Computed values

amorphous SiO<sub>2</sub> surface carrying 4.1 × 10¹⁴ OH/cm², band of the C-H stretch of CH bonded to two C and Hf (5 modes per cell) at the reacting site after the step O-H* + (O)2Hf(C5H5)(NMe2)* → (O)3Hf(C5H5)* + HNMe2 (earlier: HfCp(NMe2)3 binds at O-H and loses NMe2 as HNMe2, then the grafted group loses NMe2 as HNMe2 to another O-H), cell covering 1.5 square nanometres
functional: PBEsol
remark: such values missed their lab check in r2SCAN+rVV10; one small patch, and a learned potential made the glass; the product may have lower forms
harmonic wavenumber (intensity-weighted mean): 3153 cm-1

amorphous InGaZnO<sub>4</sub> surface carrying 6.9 × 10¹⁴ OH/cm², band of the Ga-O stretch of O bonded to Ga and W (one mode per cell) at the reacting site before the step O-H* + O-WF5* → (O)2WF4* + HF (earlier: WF6 binds at O-H and loses F as HF), cell covering 1.2 square nanometres
functional: r2SCAN+rVV10
remark: such values missed their lab check in r2SCAN+rVV10; one small patch, and a learned potential made the glass; less sure, as it couples to atoms that were held
harmonic wavenumber: 457 cm-1

hydroxylated monoclinic HfO2(-111), with 2.3 terminal OH and 2.3 bridging OH per nm², band of the O-H stretch of OH bonded to Mo (one mode per cell) at the reacting site after the step O-MoO2Cl* + H2O → O-MoO2(OH)* + HCl (earlier: MoO2Cl2 binds at O-H and loses Cl as HCl), 1.3 nm² cell
functional: r2SCAN+rVV10
remark: such values missed their lab check in r2SCAN+rVV10; the product may have lower forms
harmonic wavenumber: 3806 cm-1
anharmonic wavenumber (Morse estimate): 3620 cm-1
harmonic wavenumber with D in place of H: 2771 cm-1

otherwise H-covered Si(001)-2×1, band of the symmetric Ge-H stretch of GeH2 bonded to two Ge (one mode per cell) at the reacting site after the step Ge2H6(g) → Ge2H5* + H* (at the two atoms of one dimer (bare Si and bare Ge)), 2.4 nm² cell
functional: r2SCAN+rVV10
remark: the product may have lower forms
harmonic wavenumber: 2100 cm-1
anharmonic wavenumber (Morse estimate): 2021 cm-1
harmonic wavenumber with D in place of H: 1492 cm-1

amorphous Si<sub>3</sub>N<sub>4</sub> surface terminated with 4.3 NH<sub>2</sub> and 4.3 NH groups per nm², band of the Si-N stretch of NH2 bonded to Si (mixed with the motion of the slab's own bonds; the higher in wavenumber of 2 such; one mode per cell) at the reacting site after the step N-H* + HfCl4 → N-HfCl3* + HCl, cell covering 1.2 square nanometres
functional: rev-vdW-DF2
remark: such values missed their lab check in r2SCAN+rVV10; one small patch, and a learned potential made the glass; the product may have lower forms
harmonic wavenumber: 886 cm-1

cubic yttrium oxide, silicon atom occupying an yttrium lattice site complexed with a germanium atom occupying an yttrium lattice site, charge -2, C1 symmetry, local vibrational mode: the 2nd highest of 3, mainly a stretch of O-Si
functional: r2SCAN
remark: its lab check passed, but had no case like this
harmonic wavenumber: 768 cm-1
harmonic wavenumber (³⁰Si in place of ²⁸Si at the defect's Si): 759 cm-1
harmonic wavenumber (¹⁸O in place of ¹⁶O at an O 1.69 Å from the defect's Si): 748 cm-1

cubic boron arsenide, hydrogen interstitial complexed with a vacant boron site, charge 0, C3v symmetry, local vibrational mode: the 2nd highest of 2, a bend or wag of H across its bond to As, 2-fold degenerate, in a phonon gap
functional: HSE06 at r2SCAN's lattice
remark: its lab check passed, but had no case like this
harmonic wavenumber (64-site cell, one k-point): 534 cm-1

ZrSiO<sub>4</sub> (zirconium silicate) in I4<sub>1</sub>/amd, no. 141, phosphorus atom occupying a silicon lattice site complexed with a nitrogen atom occupying an oxygen lattice site, charge 0, Cs symmetry, local vibrational mode: the highest of 2, mainly a stretch of P-N
functional: HSE06 at r2SCAN's lattice
remark: its lab check passed, but had no case like this
harmonic wavenumber: 1186 cm-1

clean Mo(110) surface, band of the bend of CH bonded to two C and three Mo (mixed with the bend of CH bonded to two C, Mo and Pt; the 3rd highest in wavenumber of 4 such; 2 modes per cell) at the reacting site after the step Pt(MeCp)Me3 → Pt(MeCp)Me2* + Me*, cell covering 1.1 square nanometres
functional: rev-vdW-DF2
remark: such values missed their lab check in r2SCAN+rVV10; other bonds also changed, which the equation doesn't show; the product may have lower forms
harmonic wavenumber (intensity-weighted mean): 960 cm-1

bare Ru(0001), band of the skeletal bend at C bonded to two C, O and Ru (mixed with the skeletal bend at CH bonded to two C and Ru; the highest in wavenumber of 4 such; one mode per cell) at the reacting site after the step Cu(acac)2 → Cu(acac)* + acac*, 1.0 nm² cell
functional: r2SCAN+rVV10
remark: such values missed their lab check in r2SCAN+rVV10; the product may have lower forms
harmonic wavenumber: 593 cm-1
harmonic wavenumber with D in place of H: 553 cm-1